crystal & symmetry & system & experiment & theory & remark & result \\
\hline
BaLaAgO4 & I4mm & - & - & DFT-PBEsol & - & heat of formation -2.03 eV atom⁻¹ \\
Hf3Au6Zn2Ga & Immm, orthorhombic & on the lattice of Hf3Rh6Zn2Ga & - & DFT-PBEsol & - & DOS within ~0.4 eV of EF 0.279 states/eV per atom \\
Pb5S4Se & R3m, rhombohedral & - & - & DFT-r2SCAN & - & harmonic mean of the directional hole effective masses 0.956 mₑ \\
CoCu5 & C2/m & - & - & DFT-PBEsol & - & DOS within ~0.4 eV of EF 0.749 states/eV per atom; spin polarization ratio near the Fermi energy -53.88 %; ω_max(Γ) of the simulation cell 275.6 cm-1; highest spin moment of any atom 1.361 Bohr magnetons \\
Ga4As3Sb & I-42m, tetragonal & - & GaAs0.75Sb0.25 (alloy, F-43m): band gap 1.08 eV (film, 300 K, photoemission) & r2SCAN0 & - & calculated bandgap energy 1.72 eV \\
MgAuZn2 & I4/mmm, tetragonal & - & - & DFT-r2SCAN & - & density 9.329 g/cc; mean nearest-neighbor separation 2.792 Å; cell parameter a 4.021 Å; unit-cell parameter c 7.751 Å; ⟨d⟩ from the Au site to its 12 NNs 2.809 Å \\
titanite-type CaGe2O5 & C2/c & -1% uniaxial strain along [010] & - & DFT-PBEsol & without LO-TO splitting & maximum zone-center phonon frequency (no LO-TO splitting) 846 cm-1 \\
ZrTi2S3Se3 & P3m1, trigonal & - & - & rVV10 & without LO-TO splitting & maximum zone-center phonon frequency (no LO-TO splitting) 334 cm-1 \\
Mg2Cd3HgTe6 & P3m1 & - & - & PET-OMat-S (machine-learned potential) & - & heat of formation -0.55 eV atom⁻¹ \\
BaCa3Te4 & Cmmm & - & - & SevenNet-l3i5+D3(BJ) (machine-learned potential) & - & atomic volume 34.1 Å³/atom \\
PtPd6Au & Fm-3m, cubic & - & - & SevenNet-l3i5 (machine-learned potential) & - & min. optical phonon freq. at Γ (imag. as negative) 71.29 cm-1 \\
BaRuNiAs2 & I-4m2, tetragonal & - & - & SevenNet-0 (machine-learned potential) & doubtful: it relaxed to a cell whose proportions differ from the given one's by over 8% & atomic volume 21.0 Å³/atom \\
ZrGeO4 (zirconium germanate) & I4_1/amd, tetragonal & +1% biaxial strain in the (001) plane & - & optPBE-vdW & - & strain energy 2.113 meV atom⁻¹; average in-plane stress (tensile positive) 3.053 GPa \\
BaPt3Ni2 & P6/mmm & - & - & PBEsol+DMFT & - & long-time d-shell moment in the paramagnet (maximum over sites) 0.414 Bohr magnetons; largest instantaneous d-shell magnetic moment 1.029 Bohr magnetons; m*/m_band 1.973 \\
IrPtCuGa & F-43m & - & - & DFT-PBEsol & - & bulk elastic modulus 239 GPa \\
BaCaPH & P6_3mc, hexagonal & - & - & rev-vdW-DF2 & without LO-TO splitting & maximum zone-center phonon frequency (no LO-TO splitting) 899 cm-1 \\
KNaYScTe4 & P2/m & - & - & rev-vdW-DF2 & - & heat of formation -1.33 eV atom⁻¹ \\
beta-hafnium nitride bromide & - & - & - & HSE06+D3(BJ) & - & min. optical phonon freq. at Γ (imag. as negative) 86.36 cm-1 \\
In3NP2 & P6_3mc, hexagonal & - & - & DFT-r2SCAN & - & calculated bandgap energy 0.00 eV \\
AuSiAs & R3m, rhombohedral & -1.5% uniaxial strain along [11-20] & - & DFT-PBEsol & doubtful & static dielectric constant ε0 14.5 \\
ZnY3N & Pm-3m, cubic & - & - & DFT-HSE06 & - & heat of formation -0.90 eV atom⁻¹ \\
full-Heusler TiRu2Ge & - & - & - & PET-MAD-S 1.6 (machine-learned potential) & without LO-TO splitting & maximum zone-center phonon frequency (no LO-TO splitting) 234 cm-1 \\
Sn3Se4Te2 & P-3m1, trigonal & - & - & DFT-HSE06 & doubtful: it includes the strain energy of another functional's geometry & heat of formation -0.26 eV atom⁻¹ \\
Pb6SnS7 & R-3m, rhombohedral & - & - & DFT-HSE06 & - & calculated direct band gap 0.653 eV \\